Task: estimate the PBE0-D3(BJ)//ωB97X-D3(BJ) result for the TaH2Cl2 + Cl channel of gas-phase TaH2Cl3 dissociation (remark: not checked against measurements).
Answer: bond dissociation energy at 0 K 4.20 eV

Task: estimate the r2SCAN-D4//ωB97X-D3(BJ) result for the TaF2(OH) + F channel of gas-phase TaF3(OH) dissociation (remark: not checked against measurements).
Answer: bond dissociation energy at 0 K 6.04 eV

Task: estimate the HSE06 ΔSCF on r2SCAN geometries result for an In atom (neighbours O at 2.03, 2.17, 2.17, 2.22, 2.24 and 2.39 Å; nearest metal Zn at 2.89 Å) in amorphous In-Ga-Zn oxide (In:Ga:Zn = 2:1:3) (defect-free, quenched sample 2) (remark: not checked against measurements; a learned potential made the glass).
Answer: XPS chemical shift ΔEb of the In 3d level relative to its mean in the defect-free film 0.28 eV

Q: What does RPBE ΔSCF on r2SCAN+rVV10 geometries give for a C atom (in C2H6In; bonded to 3 H and In; one of 2 alike) of the adsorbed product of the step InMe3 → InMe2* + Me* on bare (111)-oriented iridium surface (coverage 0.98 per nm²) (remark: its lab check passed, but had no case like this; the product may have lower forms)?
A: The C 1s core-level binding energy (CLBE, Fermi-level reference, aligned to one measured peak) is 282.72 eV.

Q: What does PBEsol + Landauer transport give for the Σ3 (112)[1-10] symmetric tilt grain boundary (coherent twin) in bcc Nb (remark: the same calculation in r2SCAN missed its lab check)?
A: The AR is 0.344 fΩ m², the average reflection probability R is 39.5 % and the Landauer–Büttiker conductance per unit area is 1.150 ×10¹⁵ S/m².

Q: What does DFT (r2SCAN) give for the intrinsic (111) fault in a sphalerite-structure Al0.75In0.25As random alloy (without segregation) (remark: this method missed its lab check)?
A: The fault energy is 25.2 mJ/m².

Task: estimate the r2SCAN-D4//PBE0-D3(BJ) result for the gas-phase reaction Zr(NMe2)3(Me-amd) → Zr(NMe2)2(Me-amd) + NMe2 (Me-amd: N,N'-dimethylacetamidinato) (remark: not checked against measurements).
Answer: DH_298 (bond dissociation enthalpy) 327.2 kJ mol⁻¹

Task: estimate the ωB97M-V//r2SCAN+rVV10 result for the reaction La-O-H* + HfCl4 → La-O-HfCl3* + HCl (next cycle's ligand exchange; following O-H* + LaCp3 → O-La(C5H5)2* + CpH and then O-La(C5H5)2* + H2O → O-La(C5H5)(OH)* + CpH and then O-La(C5H5)(OH)* + H2O → O-La(OH)2* + CpH; the grafted La is bonded to two O and two OH of the surface) on α-cristobalite SiO2(101) surface with a single-silanol density of 4.9 nm⁻² (1.63 nm² cell) (remark: not checked against measurements; other bonds change too; the reference surface relaxed to a lower form).
Answer: reaction energy from separated reactants to separated products -0.26 eV, product-complex energy relative to the separated reactants (products adsorbed, not yet desorbed) -0.67 eV and product desorption energy 0.41 eV

Q: What does r2SCAN on r2SCAN+rVV10 geometries give for a C atom (in C2H5O; bonded to 3 H and C) of reacted EtOH (split into C2H5O (on Ga) and H (on N)) on bare GaN(10-10) (coverage 1.01 per nm²) (remark: other products may be lower)?
A: The Bader charge on C in the ground state is -0.04 e, the Bader charge on core-ionised C, counting the hole's positive charge is -1.10 e and the adsorbate Bader electron gain in the core-hole state (overstates charge transfer) is 0.16.

Q: What does harmonic transition-state theory on r2SCAN+rVV10//rev-vdW-DF2 give for the reaction Al(dmap)I2* → AlI2* + dmap* on Al/Ni-terminated NiAl(110) (dmap: 1-dimethylamino-2-propoxide) (remark: the same calculation in rev-vdW-DF2 missed its lab check on barriers; a bond is so stretched that an adsorbate may be little more than its pieces; the barrier may be far too high, as the path may not begin at the reactant's lowest pose; DFT didn't follow the whole path)?
A: The lg(k_fwd/s⁻¹) at 200 °C is 1.1, the lg(k_fwd/s⁻¹) at 300 °C is 3.3 and the lg(k_fwd/s⁻¹) at 400 °C is 4.8.

Task: estimate the transition-state theory on r2SCAN+rVV10 result for hexamethyldisilazane adsorbed on clean (100)-oriented TiN surface (1.16 nm² cell, gas at 10 Pa) (remark: not checked against measurements).
Answer: log10 θ_mol,eq (fractional, non-reactive) at 250 °C -5.7

Task: estimate the LAK + defect scattering theory result for W replacing Cu (W_Cu) in copper dialuminide (CuAl2) (#140) (remark: not checked against measurements).
Answer: Tr(Δρ0)/(3c) (c → 0) 19.4 μΩ cm per at.%

Task: estimate the DFT (r2SCAN) result for an O atom (bonded to 2 Ga and 2 Zn; to 2 Ga and 1 Zn without the defect; 3.64 Å from the defect) at an O vacancy holding one H (charge -1; as H on metal; the missing O was bonded to 1 In, 1 Ga and 1 Zn; nearest metals In at 2.0 Å, Zn at 2.1 Å, Ga at 2.6 Å, Ga at 3.2 Å and Zn at 3.5 Å) in amorphous phase of In-Ga-Zn-O with 1:2:1 cation stoichiometry (remark: not checked against measurements; a learned potential made the glass; metals trap two of the electrons, and in HSE06 such forms are almost never as stable as charge +1; includes a lasting rearrangement of the glass; without the cell's charged background, about 0.2 eV higher per unit of positive charge; with the core hole its sign may differ).
Answer: initial-state O 1s core-level binding energy shift relative to the O average in the defect-free film 0.35 eV and initial-state O 1s core-level binding energy shift relative to the same atom in the defect-free structure 0.27 eV

Q: What does r2SCAN-D4/SMD//B3LYP-D4 with 12 explicit outer waters give for the formation of the [Ge(C3H2O4)(OH)3(H2O)]⁻ anion by H⁺ release from aqueous [Ge(C3H3O4)(OH)3(H2O)] (ligand, in any protonation state: malonate) (remark: the same calculation in ωB97M-V/SMD missed its lab check; the method's mean absolute error on like measurements is 2.6 log units)?
A: The acidity constant pK_a at 25 °C is 0.3.

Task: estimate the transition-state theory on r2SCAN+rVV10 result for the reaction [C2H2N3]* + Mo(CO)6 → [C2H2N3]Mo(CO)5* + CO at a full inhibitor layer of 1,2,4-triazole (bound by triazole + OH* → C2H2N3* + H2O; 2.7 per nm²), less one molecule per cell, on amorphous Al2O3 with 7.2 OH per nm² (1.11 nm² cell, gas at 10 Pa) (remark: not checked against measurements; an unconfirmed saddle; one patch of a glass that a learned potential made; the slab has a lower form; with estimated vibrations).
Answer: log10 of the prefactor of the reaction from the adsorbed state in s⁻¹ at 250 °C 12.9 and log10 of the rate constant from the adsorbed state in s⁻¹ at 250 °C -0.3

Task: estimate the CCSD(T)//ωB97X-D3(BJ) result for the reaction Co(CO)2(NO)(g) + e⁻ → Co(CO)2⁺(g) + NO(g) + 2e⁻ (remark: not checked against measurements; a large triples correction).
Answer: thermodynamic threshold (T = 0 K) 8.90 eV

Task: estimate the PBEsol + Boltzmann transport with a constant mean free path result for the lanthanum copper phosphide LaCu4P3 (#129) (r2SCAN structure) (remark: the same calculation in r2SCAN missed its lab check; a component's sign depends on the scattering that is assumed).
Answer: ordinary low-field Hall coefficient RH for B ∥ a at 295 K (negative for electrons) 14.3 ×10⁻¹⁰ m³/C, normal Hall coefficient at 295 K in a weak magnetic field parallel to c (negative for n-type conduction) 2.02 ×10⁻¹⁰ m³/C and orientationally averaged weak-field ordinary Hall coefficient at 295 K 10.2 ×10⁻¹⁰ m³/C

Q: What does HSE06 on r2SCAN geometries give for an O atom (bonded to 1 In, 1 Ga and 2 Zn at 1.86 to 2.22 Å) in amorphous InGaZnO4 (cooled at 3 K/ps) (defect-free, quenched sample 5) (remark: such values missed their lab check; a learned potential made the glass)?
A: The ¹⁷O QCC (C_Q) is 2.04 MHz.

Task: estimate the RPBE result for titanium substituting for silicon at the (211) twin boundary in C11b WSi2 (one solute atom per 0.85 nm²) (remark: not checked against measurements).
Answer: Rice-Wang embrittlement energy per solute atom, signed negative for embrittlers and positive for cohesion enhancers, solute not redistributed after cleavage 1.28 eV

Task: estimate the PBEsol on HSE06 geometries result for N replacing O (N_O) in hafnium silicate (HfSiO4) (#141) (charge 0, spin 1/2, about Cs symmetry).
Answer: integrated spin density summed over all Hf sites -0.01 electrons, integrated spin density summed over all N sites 0.78 electrons, integrated spin density summed over all O sites 0.21 electrons and integrated spin density summed over all Si sites 0.01 electrons

Q: What does RPBE//rev-vdW-DF2 give for the reaction step from MoOF4* and BH2* to MoOF3* and BH2F* on the Mo(110) facet?
A: The energy barrier measured from the isolated adsorbed reactants is 0.80 eV.

Task: estimate the hybrid DFT (HSE06) result for Cl at an interstitial site (Cl_i) in cubic boron arsenide (#216) (remark: a lower state may be missing; not converged with the cell's size; this method missed its lab check on levels).
Answer: emission FWHM at room temperature for hole capture in charge state -1 0.26 eV

Q: What does HSE06-D3(BJ)//r2SCAN+rVV10 give for the etch step *TiF2 + HCl(g) → *TiF2-Cl + H (on 1 F) (HCl splitting its H-Cl bond) on fluorinated anatase TiO2(101), with 5.2 terminal F and 5.2 bridging F per nm² (1.16 nm² cell) (remark: not checked against measurements; other bonds change too; the product isn't quite the equation's)?
A: The ΔE‡_rev is 0.97 eV.

Task: estimate the RPBE-D3//r2SCAN+rVV10 result for N2O adsorbed on OH-terminated amorphous HfO2 (6.7 OH nm⁻²) (coverage 0.84 per nm², intact) (remark: not checked against measurements; one small patch, and a learned potential made the glass).
Answer: adsorbate binding energy Eb (more negative = stronger binding) -0.34 eV

Task: estimate the rev-vdW-DF2 result for the W vacancy in free-standing monolayer 2H-WS2 under 2% biaxial tensile strain (remark: depends on the cell's size; not checked against measurements).
Answer: formation energy for charge state q = 0, with μ_W from body-centered cubic W 6.20 eV, E_f (q = 0, W-rich) 6.20 eV and E_f (q = 0, S-rich) 3.75 eV

Q: What does DFT (r2SCAN) give for Th segregated to the coincidence interface between Ir(111) and TiN(001) (one solute atom per 1.02 nm², matched at 16:11 surface cells, rotated by 4.3°, TiN strained by 3.6% and 0.3%) (remark: not checked against measurements; an idealized interface, with no sites tried inside the TiN)?
A: The ΔE_seg for the most stable segregation site, bulk Ir substitutional reference (negative = attractive) is -1.75 eV.

Q: What does optB88-vdW//rev-vdW-DF2 give for the reaction Al(C2H5)2* + TiCl4* → Al(C2H5)2Cl* + TiCl3* on Al-terminated Al3Ti(110) (remark: the same calculation in rev-vdW-DF2 missed its lab check)?
A: The energy barrier measured from the isolated adsorbed reactants is 0.50 eV.

Task: estimate the ωB97M-V//ωB97X-D3(BJ) result for the gas-phase dissociative electron attachment e⁻ + nHexNH2 → CH3CH2CH2CH2CH2CH2NH⁻ + H (parent molecule: hexylamine) (remark: not checked against measurements).
Answer: thermodynamic threshold (T = 0 K) 3.52 eV

Q: What does ωB97M-V//ωB97X-D3(BJ) give for dissociative electron attachment to gas-phase Zn(NH2)2 producing Zn(NH2)⁻ and NH2 (remark: not checked against measurements)?
A: The thermodynamic threshold (T = 0 K) is 2.44 eV.

Task: estimate the ωB97X-D3(BJ) result for gaseous MoCl4(OMe)⁺ (singlet, cation of: tetrachloro(methoxo)molybdenum).
Answer: ∠(Cl–Mo–O)_max 169 °

Q: What does r2SCAN+rVV10 give for octafluorocyclobutane adsorbed on W(110), with half a layer of O in threefold hollows (2×1) (coverage 0.88 per nm², intact)?
A: The sum of the net atomic Bader charges over the adsorbate is -0.04 e and the adsorbate-induced work function change is -0.06 eV.

Q: What does DFT (r2SCAN) give for a Zn atom (bonded to 4 O; 3.94 Å from the defect) at an O vacancy holding one H (charge -1; as H on metal; the missing O was bonded to 2 Ga and 1 Zn; nearest metals Ga at 1.7 Å, Zn at 1.8 Å, Ga at 2.5 Å, Zn at 3.1 Å and Zn at 3.3 Å) in amorphous Ga-Zn oxide (Ga:Zn = 1:5) (remark: such values missed their lab check; a learned potential made the glass; metals trap two of the electrons, and in HSE06 such forms are almost never as stable as charge +1)?
A: The ⁶⁷Zn quadrupole coupling constant (C_Q) is 20.2 MHz and the asymmetry parameter η of the electric field gradient tensor is 0.77.